formula  system  functional  remark  result
CoSi2(110) slab with Co/Si termination and a CHC adsorbate layer  lateral cell area: 1.21 nm²  rev-vdW-DF2  not checked against measurements; the surface itself rearranges; at best metastable in rev-vdW-DF2  E_f per adsorbate at 9.9 nm⁻² (average, referenced to CH4(g) and H2(g)) 3.74 eV
C2H5 adlayer on the Ru(10-11) surface  lateral cell area: 0.93 nm²  optB88-vdW//rev-vdW-DF2  -  E_f per adsorbate at 1.1 nm⁻² (average, referenced to CH4(g) and H2(g)) 0.61 eV; E_f per adsorbate at 2.2 nm⁻² (average, referenced to CH4(g) and H2(g)) 0.67 eV; E_f per adsorbate at 3.2 nm⁻² (average, referenced to CH4(g) and H2(g)) 0.69 eV; E_f per adsorbate at 4.3 nm⁻² (average, referenced to CH4(g) and H2(g)) 0.77 eV; E_f per adsorbate at 5.4 nm⁻² (average, referenced to CH4(g) and H2(g)) 0.87 eV; E_f per adsorbate at 6.5 nm⁻² (average, referenced to CH4(g) and H2(g)) 0.96 eV
overlayer of carbon adatoms on the ZrSi2(021) slab terminated by Si (bulk axes c < a < b)  lateral cell area: 0.92 nm²  RPBE//rev-vdW-DF2  not checked against measurements; the surface itself rearranges  E_f per adsorbate at 8.7 nm⁻² (average, referenced to CH4(g) and H2(g)) 2.29 eV; E_f per adsorbate at 10.9 nm⁻² (average, referenced to CH4(g) and H2(g)) 2.33 eV; E_f per adsorbate at 12.0 nm⁻² (average, referenced to CH4(g) and H2(g)) 2.48 eV
IrAl(110) slab with Al/Ir termination and a CHC adsorbate layer  lateral cell area: 1.02 nm²  optB88-vdW//rev-vdW-DF2  not checked against measurements  E_f per adsorbate at 1.0 nm⁻² (average, referenced to CH4(g) and H2(g)) 2.96 eV; E_f per adsorbate at 2.0 nm⁻² (average, referenced to CH4(g) and H2(g)) 3.02 eV; E_f per adsorbate at 2.9 nm⁻² (average, referenced to CH4(g) and H2(g)) 3.07 eV; E_f per adsorbate at 3.9 nm⁻² (average, referenced to CH4(g) and H2(g)) 3.18 eV; E_f per adsorbate at 4.9 nm⁻² (average, referenced to CH4(g) and H2(g)) 3.22 eV; E_f per adsorbate at 5.9 nm⁻² (average, referenced to CH4(g) and H2(g)) 3.25 eV
CH3C adlayer on the Rh(111) surface  lateral cell area: 1.01 nm²  optB88-vdW//rev-vdW-DF2  -  E_f per adsorbate at 1.0 nm⁻² (average, referenced to CH4(g) and H2(g)) 0.89 eV; E_f per adsorbate at 4.0 nm⁻² (average, referenced to CH4(g) and H2(g)) 0.93 eV; E_f per adsorbate at 5.0 nm⁻² (average, referenced to CH4(g) and H2(g)) 0.94 eV; E_f per adsorbate at 6.0 nm⁻² (average, referenced to CH4(g) and H2(g)) 0.95 eV; E_f per adsorbate at 7.0 nm⁻² (average, referenced to CH4(g) and H2(g)) 0.99 eV; E_f per adsorbate at 7.9 nm⁻² (average, referenced to CH4(g) and H2(g)) 1.04 eV
adsorbed layer of NH2 on Si-terminated C54-TiSi2(111)  lateral cell area: 1.36 nm²  r2SCAN+rVV10//rev-vdW-DF2  not checked against measurements  E_f per adsorbate at 0.7 nm⁻² (average, referenced to NH3(g) and H2(g)) -0.83 eV
Mo-covered Mo5Si3(110) surface with Si termination (atomic Mo adlayer)  lateral cell area: 1.01 nm²  RPBE//rev-vdW-DF2  not checked against measurements  average formation energy per adsorbed species at 1.0 per square nanometre, referred to solid molybdenum 1.41 eV; average formation energy per adsorbed species at 14.9 per square nanometre, referred to solid molybdenum 0.51 eV; average formation energy per adsorbed species at 17.9 per square nanometre, referred to solid molybdenum 0.68 eV
an adlayer of C2H5 on Al-terminated γ-TiAl(110)  1.37 nm² cell  optB88-vdW//rev-vdW-DF2  not checked against measurements  E_f per adsorbate at 0.7 nm⁻² (average, referenced to CH4(g) and H2(g)) 1.18 eV
N(CH3)2* on Si-terminated tetragonal MoSi2(112)  lateral cell area: 1.24 nm²  r2SCAN+rVV10//rev-vdW-DF2  not checked against measurements  average formation energy ΔE_form per adsorbed species at 0.8 adsorbates/nm², with gaseous CH4, NH3 and H2 as references 0.79 eV; average formation energy ΔE_form per adsorbed species at 1.6 adsorbates/nm², with gaseous CH4, NH3 and H2 as references 0.80 eV; average formation energy ΔE_form per adsorbed species at 2.4 adsorbates/nm², with gaseous CH4, NH3 and H2 as references 0.85 eV; average formation energy ΔE_form per adsorbed species at 3.2 adsorbates/nm², with gaseous CH4, NH3 and H2 as references 0.89 eV; average formation energy ΔE_form per adsorbed species at 4.0 adsorbates/nm², with gaseous CH4, NH3 and H2 as references 0.95 eV; average formation energy ΔE_form per adsorbed species at 4.8 adsorbates/nm², with gaseous CH4, NH3 and H2 as references 1.03 eV
Al3Sc(111) slab with Al/Sc termination and a CH3O adsorbate layer  lateral cell area: 1.16 nm²  optB88-vdW//rev-vdW-DF2  not checked against measurements; the surface itself rearranges; at best metastable in rev-vdW-DF2  average formation energy ΔE_form per adsorbed species at 11.2 adsorbates/nm², with gaseous CH4, H2O and H2 as references -0.17 eV
an adlayer of CHC on Si-terminated NiSi2(111)  1.15 nm² cell  optB88-vdW//rev-vdW-DF2  not checked against measurements; the surface itself rearranges  E_f per adsorbate at 6.1 nm⁻² (average, referenced to CH4(g) and H2(g)) 3.41 eV; E_f per adsorbate at 7.8 nm⁻² (average, referenced to CH4(g) and H2(g)) 3.49 eV; E_f per adsorbate at 8.7 nm⁻² (average, referenced to CH4(g) and H2(g)) 3.56 eV; E_f per adsorbate at 13.0 nm⁻² (average, referenced to CH4(g) and H2(g)) 3.79 eV
CoSi(100) slab with Co/Si termination and a CH adsorbate layer  lateral cell area: 1.17 nm²  optB88-vdW//rev-vdW-DF2  not checked against measurements  E_f per adsorbate at 0.9 nm⁻² (average, referenced to CH4(g) and H2(g)) 1.26 eV; E_f per adsorbate at 3.4 nm⁻² (average, referenced to CH4(g) and H2(g)) 1.28 eV; E_f per adsorbate at 5.1 nm⁻² (average, referenced to CH4(g) and H2(g)) 1.33 eV; E_f per adsorbate at 6.8 nm⁻² (average, referenced to CH4(g) and H2(g)) 1.63 eV; E_f per adsorbate at 10.2 nm⁻² (average, referenced to CH4(g) and H2(g)) 1.91 eV
SiF adlayer on the Si-terminated TaSi2 (10-12) facet  lateral cell area: 1.53 nm²  r2SCAN+rVV10//rev-vdW-DF2  not checked against measurements  average formation energy ΔE_form per adsorbed species at 0.7 adsorbates/nm², with gaseous HF, SiH4 and H2 as references -1.83 eV; average formation energy ΔE_form per adsorbed species at 2.0 adsorbates/nm², with gaseous HF, SiH4 and H2 as references -1.89 eV; average formation energy ΔE_form per adsorbed species at 3.9 adsorbates/nm², with gaseous HF, SiH4 and H2 as references -1.85 eV; average formation energy ΔE_form per adsorbed species at 7.9 adsorbates/nm², with gaseous HF, SiH4 and H2 as references -1.64 eV; average formation energy ΔE_form per adsorbed species at 9.8 adsorbates/nm², with gaseous HF, SiH4 and H2 as references -1.46 eV
CH3O adsorbate layer on the Si termination of TiSi(210) (axis convention b < c < a)  lateral cell area: 0.97 nm²  rev-vdW-DF2  not checked against measurements  average formation energy ΔE_form per adsorbed species at 9.2 adsorbates/nm², with gaseous CH4, H2O and H2 as references 0.27 eV; average formation energy ΔE_form per adsorbed species at 10.3 adsorbates/nm², with gaseous CH4, H2O and H2 as references 0.43 eV
I-covered RuAl(100) surface with Al termination (atomic I adlayer)  lateral cell area: 1.07 nm²  RPBE//rev-vdW-DF2  not checked against measurements  ΔEf per adsorbate at 6.5 nm^-2 vs. I2(g), mean -1.32 eV; ΔEf per adsorbate at 7.4 nm^-2 vs. I2(g), mean -1.07 eV; ΔEf per adsorbate at 8.4 nm^-2 vs. I2(g), mean -0.87 eV
CN adlayer on the Al-terminated Al3Ta (110) facet  lateral cell area: 1.4 nm²  rev-vdW-DF2  not checked against measurements; the surface itself rearranges; at best metastable in rev-vdW-DF2; may be far too high, as forms that rebuild the surface were set aside  average formation energy ΔE_form per adsorbed species at 9.3 adsorbates/nm², with gaseous CH4, NH3 and H2 as references 2.36 eV
Al(CH3) adlayer on the Ni(111) surface  lateral cell area: 0.85 nm²  rev-vdW-DF2  not checked against measurements  average formation energy per adsorbate with respect to solid Al, CH4 gas and H2 gas, 1.2 adsorbates/nm² -0.95 eV; average formation energy per adsorbate with respect to solid Al, CH4 gas and H2 gas, 3.5 adsorbates/nm² -0.99 eV; average formation energy per adsorbate with respect to solid Al, CH4 gas and H2 gas, 4.7 adsorbates/nm² -1.00 eV; average formation energy per adsorbate with respect to solid Al, CH4 gas and H2 gas, 5.9 adsorbates/nm² -1.01 eV; average formation energy per adsorbate with respect to solid Al, CH4 gas and H2 gas, 7.1 adsorbates/nm² -0.99 eV; average formation energy per adsorbate with respect to solid Al, CH4 gas and H2 gas, 8.3 adsorbates/nm² -0.96 eV
atomic H adlayer on Mo(110)  lateral cell area: 1.12 nm²  r2SCAN+rVV10//rev-vdW-DF2  -  ΔEf per adsorbate at 15.2 nm^-2 vs. H2(g), mean -0.77 eV; ΔEf per adsorbate at 16.9 nm^-2 vs. H2(g), mean -0.70 eV
W adlayer on the Si-terminated t-WSi2(112) surface  lateral cell area: 1.24 nm²  optB88-vdW//rev-vdW-DF2  not checked against measurements; lies above a mixture of thinner and denser layers in rev-vdW-DF2  average formation energy per adsorbed species at 4.8 per square nanometre, referred to solid tungsten 1.15 eV
adlayer of Cp on Ru/Si-terminated CsCl-type RuSi(110)  lateral cell area: 1.7 nm²  RPBE//rev-vdW-DF2  not checked against measurements  E_f per adsorbate at 0.6 nm⁻² (average, referenced to CH4(g) and H2(g)) 6.88 eV; E_f per adsorbate at 1.2 nm⁻² (average, referenced to CH4(g) and H2(g)) 6.89 eV; E_f per adsorbate at 1.8 nm⁻² (average, referenced to CH4(g) and H2(g)) 6.99 eV; E_f per adsorbate at 2.4 nm⁻² (average, referenced to CH4(g) and H2(g)) 7.13 eV; E_f per adsorbate at 2.9 nm⁻² (average, referenced to CH4(g) and H2(g)) 7.24 eV; E_f per adsorbate at 3.5 nm⁻² (average, referenced to CH4(g) and H2(g)) 7.37 eV
Ti5Si3(0001) slab with Si/Ti termination and a CN adsorbate layer  lateral cell area: 1.44 nm²  RPBE//rev-vdW-DF2  not checked against measurements; the surface itself rearranges; its magnetic state may differ from rev-vdW-DF2's; the program warned about an electronic state  average formation energy ΔE_form per adsorbed species at 5.6 adsorbates/nm², with gaseous CH4, NH3 and H2 as references 2.30 eV; average formation energy ΔE_form per adsorbed species at 11.1 adsorbates/nm², with gaseous CH4, NH3 and H2 as references 2.90 eV
an adlayer of atomic C on Ni-terminated δ-Ni2Si(100) (axes b < a < c)  1.05 nm² cell  r2SCAN+rVV10//rev-vdW-DF2  not checked against measurements  E_f per adsorbate at 1.0 nm⁻² (average, referenced to CH4(g) and H2(g)) 2.55 eV
Ti adatom layer on TiN(100) terminated by both N and Ti atoms  lateral cell area: 1.07 nm²  RPBE//rev-vdW-DF2  not checked against measurements  average formation energy per adsorbed species at 0.9 per square nanometre, referred to solid titanium 2.40 eV; average formation energy per adsorbed species at 11.2 per square nanometre, referred to solid titanium 0.21 eV
C5H5 adsorbed on the Hf/N-terminated HfN(100) surface  lateral cell area: 1.54 nm²  r2SCAN+rVV10//rev-vdW-DF2  not checked against measurements; the program warned about an electronic state  E_f per adsorbate at 3.2 nm⁻² (average, referenced to CH4(g) and H2(g)) 4.73 eV; E_f per adsorbate at 3.9 nm⁻² (average, referenced to CH4(g) and H2(g)) 5.03 eV; E_f per adsorbate at 4.5 nm⁻² (average, referenced to CH4(g) and H2(g)) 5.22 eV